1. Sn2Ag4Ca3 (C2/m, No. 12): r²SCAN Fermi-level DOS including spin-orbit effects 0.53 per eV per atom
2. BiZrHf2 (P2_1/m, No. 11): r²SCAN Fermi-level DOS including spin-orbit effects 0.82 per eV per atom
3. Y4ZnC2Bi (P-6m2, No. 187): r²SCAN Fermi-level DOS including spin-orbit effects 0.28 per eV per atom
4. Au13Cu3 (Amm2, No. 38): r²SCAN Fermi-level DOS including spin-orbit effects 0.28 per eV per atom
5. Sn5AsSe4 (I4/m, No. 87): r2SCAN+rVV10 Fermi-level DOS including spin-orbit effects 0.30 per eV per atom
6. Au3Ca4Sb (I4/mmm, No. 139): r²SCAN Fermi-level DOS including spin-orbit effects 0.37 per eV per atom
7. SnIn (P4/mmm, No. 123): r²SCAN Fermi-level DOS including spin-orbit effects 0.50 per eV per atom
8. Ni4Hf3P4 (Immm, No. 71): r²SCAN Fermi-level DOS including spin-orbit effects 0.33 per eV per atom, atomization energy per atom with SOC 5.54 eV/atom
9. HfRuPtCu (Pmmm): r²SCAN Fermi-level DOS including spin-orbit effects 0.77 per eV per atom, atomization energy per atom with SOC 5.89 eV/atom
10. RhTa2Se6 (C2/m, No. 12): r2SCAN+rVV10 Fermi-level DOS including spin-orbit effects 0.30 per eV per atom
11. AuCuTe (C2/m, No. 12): r2SCAN+rVV10 Fermi-level DOS including spin-orbit effects 0.18 per eV per atom
12. Ru10Nb3Hf3B4 (Amm2, No. 38): r²SCAN Fermi-level DOS including spin-orbit effects 0.23 per eV per atom, atomization energy per atom with SOC 6.82 eV/atom
13. LaMgPt2Ge2 (P-3m1): r²SCAN Fermi-level DOS including spin-orbit effects 0.45 per eV per atom
14. Ba4AgAu3 (Pm): r²SCAN Fermi-level DOS including spin-orbit effects 0.61 per eV per atom
15. Pd8Pt2Te (C2/m): r²SCAN Fermi-level DOS including spin-orbit effects 0.99 per eV per atom
16. Ba7SbSe5 (Cmcm, No. 63): r2SCAN+rVV10 Fermi-level DOS including spin-orbit effects 0.12 per eV per atom
17. AgYTe2 (Amm2, No. 38): r2SCAN+rVV10 Fermi-level DOS including spin-orbit effects 0.18 per eV per atom
18. BaPt2Sn2 (P4/nmm): r²SCAN Fermi-level DOS including spin-orbit effects 0.47 per eV per atom
19. Cu3Bi4CaO12 (Im-3, No. 204): r²SCAN Fermi-level DOS including spin-orbit effects 0.11 per eV per atom
20. CsAgMn2I8 (R-3): r2SCAN+U+rVV10 Fermi-level DOS including spin-orbit effects 0.58 per eV per atom
21. Pd2Co2TiHf2As4 (Pm, No. 6): r²SCAN Fermi-level DOS including spin-orbit effects 0.51 per eV per atom
22. Ag2ICl2 (Immm): r2SCAN+rVV10 Fermi-level DOS including spin-orbit effects 0.40 per eV per atom
23. Pt2La7Te2 (Imm2, No. 44): r²SCAN Fermi-level DOS including spin-orbit effects 0.85 per eV per atom
24. InPtCa (Pnma, No. 62): r²SCAN Fermi-level DOS including spin-orbit effects 0.43 per eV per atom
25. BiAgMg2 (P4/mmm, No. 123): r²SCAN Fermi-level DOS including spin-orbit effects 0.29 per eV per atom
26. SnCo6La12 (Im-3, No. 204): r²SCAN Fermi-level DOS including spin-orbit effects 0.64 per eV per atom
27. Tl2Cu2MnS4 (C2/m): r²SCAN Fermi-level DOS including spin-orbit effects 0.33 per eV per atom
28. scandium antimonide (ScSb) (P6_3/mmc, No. 194): r2SCAN+rVV10 Fermi-level DOS including spin-orbit effects 0.17 per eV per atom
29. AlZn5Pt6 (Immm, No. 71): r²SCAN Fermi-level DOS including spin-orbit effects 0.18 per eV per atom, atomization energy per atom with SOC 4.17 eV/atom
30. La3Pt5 (C2/m): r²SCAN Fermi-level DOS including spin-orbit effects 0.41 per eV per atom, atomization energy per atom with SOC 5.72 eV/atom
31. Rh6WSc (P4/mmm, No. 123): r²SCAN Fermi-level DOS including spin-orbit effects 0.57 per eV per atom, atomization energy per atom with SOC 5.89 eV/atom
32. Al3PtHf3Ge2 (P-62m, No. 189): r²SCAN Fermi-level DOS including spin-orbit effects 0.53 per eV per atom